Formula; Symmetry; System; Method; Remark; Result; measured
Ca1 H6 Mg1 Sr1; P3m1; 1 + 1 superlattice; DD-RSH-CAM; -; computed electronic band gap 3.89 eV; -
Lu2H2ClI3; P3m1; -; HSE06+D3; -; average electron effective mass 0.72 m0; -
Al1 Ni1 Ru2; Fm-3m; -; r²SCAN; -; electronic density of states near the Fermi level (within about 0.4 eV) 0.975 states/eV per atom; -
Pb1 Se2 Sn1; -; free-standing 2D crystal, two layers, turned 180°, Pb over a deeper Se; LDA; -; electronic density of states near the Fermi level (within about 0.2 eV) 0.292 states/eV per atom; -
Cr3Si-type Ta3Pt; -; -; TASK; -; computed electronic band gap 0.00 eV; band gap 0 eV (A15, a metal, no gap)
B1 Se1; -; free-standing 2D crystal, two layers, parallel, Se over B; PET-OMAD-S+D3(BJ) (machine-learned potential); -; bilayer binding energy 0.506 J/m^2; -
Al1 Bi4 In1 Sr2; P4/mmm; 1 + 1 superlattice; LDA; doubtful: the k-mesh, or the interpolation on it, may be too coarse; electronic density of states near the Fermi level (within about 0.4 eV) 0.508 states/eV per atom; -
Au1 In2 Sb1 Sn2; P2/m; 1 + 1 superlattice; r²SCAN; -; computed electronic band gap 0.00 eV; -
As2 Ta1 W1; Pmc21; 1 + 1 superlattice; rSCAN; -; electronic density of states near the Fermi level (within about 0.4 eV) 0.378 states/eV per atom; -
Ag4 Fe1 Hf1; F-43m; -; MGGAC; -; "electronic density of states near the Fermi level (within about 0.4 eV) 0.867 states/eV per atom; spin polarisation near the Fermi level -45.87 %; largest atomic spin magnetic moment 3.122 μB"; -
TiZnGa; P63/mmc; -; HSE06; -; "C33 222.7 GPa; C44 90.30 GPa; Poisson's ratio (Hill) 0.217; aggregate compressional wave velocity VP 5.926 km s⁻¹; aggregate shear-wave velocity VS 3.564 km s⁻¹; Debye temperature derived from elastic moduli 473.9 K"; -
Bi1 Ta1 Ti1; P4/nmm; -; SevenNet-0 (machine-learned potential); -; E_form 0.09 eV atom⁻¹; -
Os8AlGa; P4/m; 1 + 1 superlattice; r²SCAN; -; cell volume per atom 14.1 Å³ per atom; -
Ta4CuGa; I422; -; r²SCAN; -; cell volume per atom 16.4 Å³ per atom; -
Ti8VMo; P4/m; 1 + 1 superlattice; PBEsol; -; cell volume per atom 16.0 Å³ per atom; -
Co1 Ni1 Pt1; P-6m2; -; EAM (force field); -; "Voigt–Reuss–Hill shear modulus 69.63 GPa; E_VRH 190.2 GPa; C11 365.6 GPa; C12 200.1 GPa; C13 154.3 GPa; C33 378.4 GPa"; -
Cu2 Mg1 Sr1; P4/mmm; -; PET-OMat-S (machine-learned potential); -; "Voigt–Reuss–Hill shear modulus 22.87 GPa; E_VRH 58.26 GPa; C11 60.90 GPa; C12 37.28 GPa; C13 22.03 GPa; C33 106.3 GPa"; -
Au1 Ni4; Immm; -; rVV10; -; "electronic density of states near the Fermi level (within about 0.4 eV) 1.491 states/eV per atom; spin polarisation near the Fermi level -56.72 %; largest atomic spin magnetic moment 0.605 μB"; -
Ag2 Br1 I1; -; free-standing 2D crystal, two layers, turned 180°, I over Br; PET-MAD-S 1.6+D3(BJ) (machine-learned potential); -; bilayer binding energy 0.140 J/m^2; -
Pd2AgHg; P4/mmm; -; HSE12s; -; electronic density of states near the Fermi level (within about 0.4 eV) 0.206 states/eV per atom; -
Ca1 O2 Rh2 Sr1; P-4m2; 1 + 1 superlattice; optB88-vdW; -; electronic density of states near the Fermi level (within about 0.4 eV) 0.736 states/eV per atom; -
B1 Cu1 S1 Se1; I212121; 1 + 1 superlattice; TASK; -; "onset of the high-absorption region (α ≥ 10/μm) 3.249 eV; 589 nm reflectivity 24.18 %; real refractive index (589 nm) 2.935; optical extinction coefficient at a wavelength of 589 nm 0.000; real refractive index (193 nm) 2.496; optical extinction coefficient at a wavelength of 193 nm 0.959"; -
cubic inverse perovskite Ca3GeO; -; -; SOGGA; -; E_form -1.59 eV atom⁻¹; -
Hf3 Si1; Pm-3n; -; r²SCAN; -; E_form -0.24 eV atom⁻¹; -